optB88-vdW gives Co1 Fe1 (space group P21/m, monoclinic) (remark: doubtful) an avg. Fermi velocity v_F of 3.025 10⁵ m/s.